Computed values

crystal & symmetry & case & functional & remark & result & observed \\
\hline
Gd$_{5}$Ni$_{2}$Al$_{2}$ & #55 & - & PBE+U & - & net spin moment 4.11 Bohr magnetons per atom & - \\
TaPBr & #187 & - & PBE+D3(BJ) & - & E$_{f}$ -0.33 eV per atom & - \\
TiPt2Se6 & P-3m1 & - & rev-vdW-DF2 & - & cell volume per atom 22.0 Å3/atom & - \\
AlBAs$_{2}$ & - & 2D sheet & DFT (PBEsol) & - & E$_{f}$ 0.47 eV per atom & - \\
SnTe & - & sheet & DFT (PBEsol) & doubtful & electron band mass 0.07 m_0 & - \\
LiAgP$_{2}$S$_{6}$ & #5 & (010) plane strained biaxially by -1.5%, remaining dimensions unchanged & HSE06@PBE & - & calculated VBM–CBM gap 2.33 eV & - \\
CdHgSe$_{2}$ & #123 & starting from the P4/mmm structure & r2SCAN meta-GGA & - & unit cell dimension a 4.049 Å; c-axis lattice parameter 5.716 Å; volumetric mass density 8.345 g/cm³; mean nearest-neighbour distance 2.858 Å; d$_{min}$(Hg–any atom) 2.858 Å & - \\
Al$_{6}$P$_{5}$As & #8 & - & PET-OMAD-S (machine-learned potential) & - & lowest optical phonon frequency at Γ (imaginary shown as negative) 81.25 1/cm & - \\
CaPdF4 & I4/mcm & - & DFT (PBE) & - & calculated VBM–CBM gap 0.90 eV & - \\
HfSe$_{2}$ & #14 & - & HSE06@PBE & - & calculated VBM–CBM gap 1.40 eV & HfSe2 (P-3m1): band gap = 1.13 eV (n-type) \\
InGaS$_{2}$ & #160 & - & GW (G0W0 from PBE) & - & calculated VBM–CBM gap 1.86 eV & - \\
LaLuF$_{6}$ & #10 & - & DFT (PBEsol) & - & lowest optical phonon frequency at Γ (imaginary shown as negative) -59.77 1/cm; mean electronic dielectric constant ε$_{∞}$ 2.487; static refractive index n(0) averaged over directions 1.577 & - \\